Calculated properties

At the DFT-PBEsol level, BrCs2I (space group P4/mmm, #123) shows a density ρ of 3.795 g/cm3, an average nearest-neighbor distance of 3.725 Å, an I–neighbour distance averaged over the 6 closest atoms of 3.725 Å and a Br–neighbour distance averaged over the 6 closest atoms of 3.725 Å. At the DFT-PBEsol level, BaPbTi2O6 (space group I4mm) shows a density ρ of 7.018 g/cm3, an average nearest-neighbor distance of 2.042 Å, a cell length a of 5.556 Å, a length of lattice vector c of 8.222 Å, a Pb–neighbour distance averaged over the 8 closest atoms of 2.672 Å and a Ba–neighbour distance averaged over the 8 closest atoms of 2.768 Å. According to DFT-PBEsol, Sc4Al3GaO12 (scandium aluminum gallium oxide) (space group R3, #146) has a density ρ of 4.248 g/cm3, an average nearest-neighbor distance of 1.955 Å, a cell length a of 5.088 Å, a length of lattice vector c of 27.32 Å, a Ga–neighbour distance averaged over the 6 closest atoms of 2.028 Å and an Al–neighbour distance averaged over the 6 closest atoms of 1.952 Å. At the rVV10 level, Ge4O2SeTe (space group Pm, #6) shows a density ρ of 4.930 g/cm3, an average nearest-neighbor distance of 2.262 Å, a cell length a of 4.821 Å, a unit-cell edge length b of 3.705 Å, a length of lattice vector c of 9.978 Å and a ∠(a, c) of the conventional cell of 90.83 °. At the DFT-PBEsol level, Pb4FeRuTa2O12 (space group I4/mmm) shows a density ρ of 10.04 g/cm3, an average nearest-neighbor distance of 2.114 Å, a cell length a of 5.631 Å, a length of lattice vector c of 16.06 Å, a Fe–neighbour distance averaged over the 6 closest atoms of 2.017 Å and a Ru–neighbour distance averaged over the 6 closest atoms of 2.002 Å. According to DFT-PBEsol, Al2AsGa2P3 (space group Amm2, #38) has a density ρ of 3.581 g/cm3, an average nearest-neighbor distance of 2.375 Å, a cell length a of 3.899 Å, a unit-cell edge length b of 7.800 Å, a length of lattice vector c of 11.02 Å and a Ga–neighbour distance averaged over the 4 closest atoms of 2.386 Å. According to DFT-PBE, intermetallic Co4Pt3Cu5 (space group Pmm2, #25) has a density ρ of 12.29 g/cm3, an average nearest-neighbor distance of 2.539 Å, a cell length a of 2.646 Å, a unit-cell edge length b of 4.298 Å, a length of lattice vector c of 13.53 Å and a Pt–neighbour distance averaged over the 12 closest atoms of 2.674 Å. At the DFT-PBE level, intermetallic MoRu (space group Pm-3m, #221) shows a density ρ of 10.87 g/cm3, an average nearest-neighbor distance of 2.694 Å, a Mo–neighbour distance averaged over the 8 closest atoms of 2.694 Å and a Ru–neighbour distance averaged over the 8 closest atoms of 2.694 Å. According to DFT-r2SCAN, TlAg3Se2 (thallium silver selenide) (space group C2/m, #12) has a density ρ of 7.929 g/cm3, an average nearest-neighbor distance of 2.749 Å, a cell length a of 16.49 Å, a unit-cell edge length b of 4.330 Å, a length of lattice vector c of 8.865 Å and a ∠(a, c) of the conventional cell of 114.8 °. At the DFT-PBEsol level, potassium plumbate (K2PbO3) (space group Cmcm, #63) shows a density ρ of 4.974 g/cm3, an average nearest-neighbor distance of 2.253 Å, a cell length a of 10.45 Å, a unit-cell edge length b of 7.117 Å, a length of lattice vector c of 5.989 Å and a K–neighbour distance averaged over the 5 closest atoms of 2.791 Å. At the DFT-PBE level, intermetallic LiCaZr2Pt12 (space group I4/mmm, #139) shows a density ρ of 16.42 g/cm3, an average nearest-neighbor distance of 2.815 Å, a cell length a of 5.718 Å, a length of lattice vector c of 15.90 Å, a Ca–neighbour distance averaged over the 12 closest atoms of 2.867 Å and a Li–neighbour distance averaged over the 12 closest atoms of 2.827 Å. At the DFT-PBE level, SiGe2C2 (space group Cm) shows a density ρ of 4.659 g/cm3, an average nearest-neighbor distance of 1.943 Å, a cell length a of 17.89 Å, a unit-cell edge length b of 3.379 Å, a length of lattice vector c of 4.822 Å and a ∠(a, c) of the conventional cell of 105.2 °. At the PBE+D3(BJ) level, Bi2S3Sb2Se3 (space group Cm, #8) shows a density ρ of 6.504 g/cm3, an average nearest-neighbor distance of 2.640 Å, a cell length a of 14.54 Å, a unit-cell edge length b of 3.929 Å, a length of lattice vector c of 8.912 Å and a ∠(a, c) of the conventional cell of 94.03 °. At the DFT-PBEsol level, PdCo2S4 (palladium cobalt sulfide) (space group Fd-3m, #227) shows a density ρ of 5.589 g/cm3, an average nearest-neighbor distance of 2.232 Å, a cell length a of 9.428 Å and a Pd–neighbour distance averaged over the 4 closest atoms of 2.292 Å. At the DFT-PBEsol level, Cd2MgS3TeZn (space group Pm, #6) shows a density ρ of 4.486 g/cm3, an average nearest-neighbor distance of 2.439 Å, a cell length a of 6.710 Å, a unit-cell edge length b of 4.164 Å, a length of lattice vector c of 7.133 Å and a ∠(a, c) of the conventional cell of 90.76 °. According to DFT-PBE, MgCd2Zn3O6 (magnesium cadmium zinc oxide) (space group Pm, #6) has a density ρ of 6.397 g/cm3, an average nearest-neighbor distance of 2.087 Å, a cell length a of 5.529 Å, a unit-cell edge length b of 3.183 Å, a length of lattice vector c of 7.988 Å and a ∠(a, c) of the conventional cell of 91.75 °. According to DFT (LDA), As3Sb (space group R3m, #160) has a density ρ of 6.388 g/cm3, an average nearest-neighbor distance of 2.629 Å, a cell length a of 3.911 Å, a length of lattice vector c of 20.40 Å, a Sb–neighbour distance averaged over the 6 closest atoms of 2.907 Å and an As–neighbour distance averaged over the 6 closest atoms of 2.821 Å. According to DFT-PBE, intermetallic Ta2Nb4HgSn (space group Pm, #6) has a density ρ of 11.68 g/cm3, an average nearest-neighbor distance of 2.718 Å, a cell length a of 5.319 Å, a unit-cell edge length b of 5.281 Å, a length of lattice vector c of 5.331 Å and a ∠(a, c) of the conventional cell of 91.27 °. When Sc2O3 (cubic, Ia-3) is measured, the density is 3860 kg/m³. According to DFT-PBE, scandium(III) oxide (Sc2O3) (space group R-3c, #167) has a density ρ of 3.853 g/cm3, an average nearest-neighbor distance of 2.074 Å, a cell length a of 5.361 Å, a length of lattice vector c of 14.33 Å and a Sc–neighbour distance averaged over the 6 closest atoms of 2.143 Å. At the DFT-PBE level, GeMg6SiSn (space group Imm2, #44) shows a density ρ of 2.906 g/cm3, an average nearest-neighbor distance of 2.787 Å, a cell length a of 4.624 Å, a unit-cell edge length b of 6.535 Å, a length of lattice vector c of 13.82 Å and a Ge–neighbour distance averaged over the 8 closest atoms of 2.802 Å. At the DFT-PBEsol level, Al2AsP (space group P-4m2, #115) shows a density ρ of 3.065 g/cm3, an average nearest-neighbor distance of 2.400 Å, an As–neighbour distance averaged over the 4 closest atoms of 2.442 Å and a P–neighbour distance averaged over the 4 closest atoms of 2.386 Å. At the DFT-PBEsol level, HfTiZr2O8 (hafnium titanium zirconium oxide) (space group C222, #21) shows a density ρ of 5.546 g/cm3, an average nearest-neighbor distance of 2.004 Å, a cell length a of 5.558 Å, a unit-cell edge length b of 10.39 Å, a length of lattice vector c of 5.565 Å and a Hf–neighbour distance averaged over the 6 closest atoms of 2.075 Å. According to DFT-PBE, HfZr3C4 (hafnium zirconium carbide) (space group I4/mmm, #139) has a density ρ of 8.032 g/cm3, an average nearest-neighbor distance of 2.342 Å and a C–neighbour distance averaged over the 6 closest atoms of 2.347 Å. Measurements on Mn0.5Co0.5Fe2O4 (alloy, spinel, Fd-3m) find a density of 5.18 g/cm³ (powder, X-ray density, ball milled from metal oxides, minor impurity phase, X-ray diffraction). According to DFT-PBE, MnCoFe4O8 (space group F-43m) has a density ρ of 5.614 g/cm3, a cell length a of 8.196 Å and a Mn–neighbour distance averaged over the 4 closest atoms of 1.964 Å. According to DFT-PBEsol, Al3GaO6 (aluminum gallium oxide) (space group Cm, #8) has a density ρ of 4.238 g/cm3, an average nearest-neighbor distance of 1.818 Å, a cell length a of 11.92 Å, a unit-cell edge length b of 2.942 Å, a length of lattice vector c of 5.685 Å and a ∠(a, c) of the conventional cell of 104.1 °. As measured, BaSnO3 (Pm-3m) has a density of 7.23 g/cm³ (calculated from lattice parameter). According to DFT-PBE, perovskite barium tin oxide has a density ρ of 6.870 g/cm3, an average nearest-neighbor distance of 2.268 Å and a Sn–neighbour distance averaged over the 3 closest atoms of 2.094 Å. According to DFT-PBEsol, Al4AsIn2P5 (space group P3m1, #156) has a density ρ of 3.500 g/cm3, an average nearest-neighbor distance of 2.408 Å, a cell length a of 3.978 Å, a length of lattice vector c of 19.64 Å, an As–neighbour distance averaged over the 4 closest atoms of 2.451 Å and a P–neighbour distance averaged over the 4 closest atoms of 2.442 Å. At the DFT-PBE level, Al2BiO7Rb2Sb (space group P3m1, #156) shows a density ρ of 4.426 g/cm3, an average nearest-neighbor distance of 2.014 Å, a cell length a of 5.799 Å, a length of lattice vector c of 8.601 Å, a Sb–neighbour distance averaged over the 3 closest atoms of 1.977 Å and a Bi–neighbour distance averaged over the 3 closest atoms of 2.079 Å. At the DFT-PBEsol level, Al3GaN4 (space group P-43m) shows a density ρ of 4.011 g/cm3, an average nearest-neighbor distance of 1.902 Å, a cell length a of 4.407 Å, a Ga–neighbour distance averaged over the 4 closest atoms of 1.948 Å and an Al–neighbour distance averaged over the 4 closest atoms of 1.895 Å. According to DFT-PBE, Ge3N8Si2Sn (space group Pm, #6) has a density ρ of 4.742 g/cm3, an average nearest-neighbor distance of 1.802 Å, a cell length a of 8.052 Å, a unit-cell edge length b of 3.097 Å, a length of lattice vector c of 8.140 Å and a ∠(a, c) of the conventional cell of 119.4 °. Measurements on C (graphite, P63/mmc) find a density of 2.27 g/cm³ (293 K, crystal density). At the DFT-r2SCAN level, M-carbon (C) (space group C2/m, #12) shows a density ρ of 3.366 g/cm3, an average nearest-neighbor distance of 1.522 Å, a cell length a of 9.170 Å, a unit-cell edge length b of 2.518 Å, a length of lattice vector c of 4.138 Å and a ∠(a, c) of the conventional cell of 97.02 °. According to DFT-PBE, Ge4SnSiN8 (space group P1) has a density ρ of 5.470 g/cm3, an average nearest-neighbor distance of 1.830 Å, a cell length a of 5.997 Å, a unit-cell edge length b of 6.000 Å, a length of lattice vector c of 6.002 Å and a Si–neighbour distance averaged over the 4 closest atoms of 1.768 Å.